- CuAg₈ (space group P-31m): HSE06 calculated E_gap 0.0 eV
- potassium hexafluorohafnate (space group P-62m): evGW@r2SCAN calculated E_gap 12.0 eV